Within r2SCAN+rVV10, CdAg2SiSe4 (No. 121) is found to have a formation energy of -0.41 eV/atom.
Within r2SCAN+rVV10, Sm4AlS2 (Cmcm) is found to have a formation energy of -1.47 eV/atom.
Fe4CeB4 (No. 86) was studied in r2SCAN, where its formation energy equals -0.31 eV/atom.
VTi2O5 (No. 8) was studied in r2SCAN+U, where its formation energy equals -3.02 eV/atom.
Al2Fe2Bi2O9 (No. 55) was studied in r2SCAN+U, where its formation energy equals -2.15 eV/atom.
In2MgGeN4 (No. 7) was studied in r2SCAN, where its formation energy equals -0.41 eV/atom.
RuNdBr (No. 12) was studied in vdW-DF-cx, where its formation energy equals -0.91 eV/atom.
Within r2SCAN0, LiBaP3O9·3H2O (No. 2) is found to have a formation energy of -2.05 eV/atom.
Within r2SCAN, IrMgF6 (No. 148) is found to have a formation energy of -2.48 eV/atom.
Within r2SCAN+U, VNa2O3 (No. 62) is found to have a formation energy of -2.28 eV/atom.
TlLi5Cl8 (No. 65) was studied in r2SCAN, where its formation energy equals -1.72 eV/atom.
Within r2SCAN, MnMgTe4 (No. 14) is found to have a formation energy of -0.56 eV/atom.
In the lab, BN (F-43m) shows a formation enthalpy of -266.1 kJ/mol (cubic (c-BN), 298 K). BN (F-43m) was studied in r2SCAN, where its formation energy equals -1.32 eV/atom.
Within r2SCANh, VMg2O4 (No. 141) is found to have a formation energy of -2.87 eV/atom.
AgZn2AlS4 (I-4) was studied in r2SCAN, where its formation energy equals -0.92 eV/atom.
Within r2SCAN+rVV10, Sn2BaCl6 (No. 12) is found to have a formation energy of -1.77 eV/atom.
Within r2SCAN, Ca2H3Cl (P-3m1) is found to have a formation energy of -1.20 eV/atom.
Within r2SCAN, Ba3Br4Cl2 (No. 1) is found to have a formation energy of -2.70 eV/atom.
Within r2SCAN, RuZnLaSrO6 (No. 7) is found to have a formation energy of -2.40 eV/atom.
Sc2PbS (P63/mmc) was studied in rev-vdW-DF2, where its formation energy equals -1.27 eV/atom.
MnCu2I4 (No. 121) was studied in HSEsol, where its formation energy equals -0.58 eV/atom.
Pt2Rh4Ce2B (No. 139) was studied in r2SCAN, where its formation energy equals -0.91 eV/atom.
Within r2SCAN, CrNi2S4 (No. 74) is found to have a formation energy of -0.67 eV/atom.
CdCuAgSiSe4 (No. 82) was studied in r2SCAN, where its formation energy equals -0.45 eV/atom.
Within r2SCAN+U+rVV10, CuAs2O6 (No. 12) is found to have a formation energy of -1.28 eV/atom.
Within r2SCAN, Ni5Ge2 (No. 185) is found to have a formation energy of -0.24 eV/atom.
Within r2SCAN, A-site-ordered perovskite V4Cu3AgO12 is found to have a formation energy of -1.85 eV/atom.
Within r2SCAN, LaMnN2 (Pmmn) is found to have a formation energy of -1.11 eV/atom.
Experiment gives TiMnO3 (pyrophanite, R-3) a formation enthalpy of -1358.6 kJ/mol (298.15 K). Within r2SCAN, perovskite TiMnO3 is found to have a formation energy of -2.77 eV/atom.
Al3Ag2La (No. 191) was studied in r2SCAN, where its formation energy equals -0.41 eV/atom.
V5CaO7 (No. 63) was studied in HSE06, where its formation energy equals -2.69 eV/atom.
SiF4 (No. 217) was studied in r2SCAN, where its formation energy equals -3.38 eV/atom.